PBEsol+DMFT predicts that Fe15Pt [Pm-3m] has a largest persistent d-electron local moment in the paramagnet of 1.884 Bohr magnetons and a largest unscreened (instantaneous) d-shell local moment of 2.396 Bohr magnetons.
PBEsol+DMFT predicts that NiAg [P4/mmm] has a largest persistent d-electron local moment in the paramagnet of 0.437 Bohr magnetons, a largest unscreened (instantaneous) d-shell local moment of 0.997 Bohr magnetons and a quasiparticle mass renormalization of 2.998.
PBEsol+DMFT predicts that Mn4AgAl5 [P4/mmm] has a largest persistent d-electron local moment in the paramagnet of 2.258 Bohr magnetons and a largest unscreened (instantaneous) d-shell local moment of 2.756 Bohr magnetons.
PBEsol+DMFT gives Ir4FeMg2Ge3 [P-4m2] a largest persistent d-electron local moment in the paramagnet of 2.330 Bohr magnetons and a largest unscreened (instantaneous) d-shell local moment of 2.608 Bohr magnetons.
PBEsol+DMFT predicts that Fe2TiScC [P4/mmm] has a largest persistent d-electron local moment in the paramagnet of 0.502 Bohr magnetons, a largest unscreened (instantaneous) d-shell local moment of 1.840 Bohr magnetons and a quasiparticle mass renormalization of 1.445.
PBEsol+DMFT predicts that DyRu2BP [Cmcm] (-1.5% biaxial strain in the (001) plane) has a largest persistent d-electron local moment in the paramagnet of 0.043 Bohr magnetons, a largest unscreened (instantaneous) d-shell local moment of 1.482 Bohr magnetons and a quasiparticle mass renormalization of 1.103.
PBEsol+DMFT gives Al5CoMn4 [P4/mmm] a largest persistent d-electron local moment in the paramagnet of 2.275 Bohr magnetons and a largest unscreened (instantaneous) d-shell local moment of 2.771 Bohr magnetons.
PBEsol+DMFT predicts that ThCr2Si2-type Co2SmP2 (+0.8% uniaxial strain along [001]) has a largest persistent d-electron local moment in the paramagnet of 0.376 Bohr magnetons, a largest unscreened (instantaneous) d-shell local moment of 1.391 Bohr magnetons and a quasiparticle mass renormalization of 1.694.
PBEsol+DMFT gives Fe3Al4 [I4/mmm] a largest persistent d-electron local moment in the paramagnet of 1.331 Bohr magnetons, a largest unscreened (instantaneous) d-shell local moment of 2.084 Bohr magnetons and a quasiparticle mass renormalization of 3.225.
PBEsol+DMFT gives D03 triiron aluminide (+1.5% uniaxial strain along [110], other dimensions held) a largest persistent d-electron local moment in the paramagnet of 2.215 Bohr magnetons and a largest unscreened (instantaneous) d-shell local moment of 2.543 Bohr magnetons.
PBEsol+DMFT gives Mo4MnGaSe8 [F-43m] (-1% biaxial strain in the (111) plane) a largest persistent d-electron local moment in the paramagnet of 3.256 Bohr magnetons and a largest unscreened (instantaneous) d-shell local moment of 3.424 Bohr magnetons.
PBEsol+DMFT predicts that Co12Ti3Ta [Immm] (at 4.5 GPa) has a largest persistent d-electron local moment in the paramagnet of 0.501 Bohr magnetons, a largest unscreened (instantaneous) d-shell local moment of 1.620 Bohr magnetons and a quasiparticle mass renormalization of 1.772.
PBEsol+DMFT gives CuAg2BaF8 [I-4] (at 10 GPa) a largest persistent d-electron local moment in the paramagnet of 0.976 Bohr magnetons and a largest unscreened (instantaneous) d-shell local moment of 0.991 Bohr magnetons.
PBEsol+DMFT gives V6AgSe8 [R-3] a largest persistent d-electron local moment in the paramagnet of 0.732 Bohr magnetons, a largest unscreened (instantaneous) d-shell local moment of 2.006 Bohr magnetons and a quasiparticle mass renormalization of 1.770.
PBEsol+DMFT gives B2 MnNi (-0.5% biaxial strain in the (001) plane) a largest persistent d-electron local moment in the paramagnet of 3.529 Bohr magnetons and a largest unscreened (instantaneous) d-shell local moment of 3.682 Bohr magnetons.
PBEsol+DMFT predicts that WNb2ZrC4 [R3m] has a largest persistent d-electron local moment in the paramagnet of 0.000 Bohr magnetons, a largest unscreened (instantaneous) d-shell local moment of 1.652 Bohr magnetons and a quasiparticle mass renormalization of 1.032.